(100)-oriented monoclinic Au$_4$Ag$_3$Sn$_2$ surface [C2/m], 8.7 Å film by HSE06 (remark: doubtful) → work function 4.34 eV
Au$_5$Al, (10$\bar{1}$0) surface slab, about 13 Å thick ({11-20} on the underlying hexagonal axes), with Cu for the outermost Au by r2SCAN → work function 4.81 eV
(001)-oriented orthorhombic IrAg$_2$Zn$_8$ surface [Immm], 17.0 Å film by LDA → work function 3.99 eV
Ca2YZn3, (110) film, about 8 Å thick, with Mg for the outermost Ca by rev-vdW-DF2 → work function 3.84 eV
(10$\bar{1}$1)-oriented rhombohedral Y$_4$Ir$_2$Pd surface [R$\bar{3}$m], 8.2 Å film by PBEsol → work function 2.80 eV
Co$_3$Pd, (0001) surface slab, about 8 Å thick, with W for the outermost Pd by PBEsol → work function 5.21 eV
(11$\bar{2}$0)-oriented rhombohedral Co$_3$NiAl$_3$ surface [R3m], 4.0 Å film by r2SCAN (remark: doubtful) → work function 4.28 eV
BaYb$_2$NiO$_5$, (100) surface slab, about 7 Å thick, with Mn for the outermost Ni by PBEsol+SOC (remark: doubtful) → work function 2.34 eV
(101)-oriented tetragonal Ca$_2$LaZn$_3$ surface [P4/mmm], 10.3 Å film by BEEF-vdW → work function 3.19 eV
Y5Sc4Rh4 [I4/m], (101) surface, 11.8 Å film by HSE06 → work function 3.06 eV
(110)-oriented tetragonal CaMgLa$_2$ surface [P4mm], 5.2 Å film by r2SCAN → work function 2.70 eV
(110)-oriented monoclinic Ti$_2$Ru$_5$Al$_3$ surface [P2/m], 8.3 Å film by r2SCAN → work function 3.74 eV
(010)-oriented orthorhombic La$_5$AuSn$_2$ surface [Pbam], 12.8 Å film by HSE06 → work function 2.40 eV
(11$\bar{2}$0)-oriented trigonal IrCo$_3$Ni$_2$ surface [P3m1], 5.1 Å film by r2SCAN → work function 4.55 eV
(100)-oriented tetragonal MoSn$_5$ surface [I4/mcm], 10.7 Å film by HSE06 → work function 4.46 eV
(010)-oriented monoclinic Si$_3$C$_2$Ge surface [Cm], 6.2 Å film by PBEsol → work function 4.69 eV
(010)-oriented orthorhombic Zr$_2$TiIr$_2$In$_3$ surface [Amm2], 6.4 Å film by r2SCAN → work function 4.09 eV
(10$\bar{1}$0)-oriented hexagonal Mn$_3$Sn surface [P6$_3$/mmc], 9.3 Å film by HSE06 (remark: doubtful) → work function 4.42 eV
(11$\bar{2}$0)-oriented trigonal YGa$_3$Al$_2$ surface [P$\bar{3}$m1], 9.0 Å film by r2SCAN+SOC → work function 3.92 eV
Sc3Zn2Ga [P4/mmm], (110) surface, 4.7 Å film by HSEsol → work function 3.81 eV
(110)-oriented orthorhombic Mo$_2$RhNi surface [Pmmm], 11.0 Å film by r2SCAN+rVV10 → work function 5.06 eV
Hf2AlB6 [P6/mmm], (10-10) surface, 4.6 Å film by mBEEF → work function 4.36 eV
(10$\bar{1}$0)-oriented hexagonal Hf$_3$Zr$_3$AuSb$_2$ surface [P$\bar{6}$2m], 6.7 Å film by HSE06 → work function 4.04 eV
molybdenum(IV) telluride, aluminum substitutional on molybdenum in a sheet, 11.1% Al by LDA → work function 4.99 eV